First-principles data

Within CHGNet 0.3.0 (machine-learned potential), Ti$_{2}$MnFe (P4/mmm) (+0.75% biaxial strain in the (001) plane) is found to have a volume of 13.2 Å³ per atom.

Within DFT (LDA), Cd4Se3Te (P3m1) (remark: doubtful: the gap is so narrow that the bands may be crossed or inverted) is found to have a calculated min. direct gap of 0.093 eV.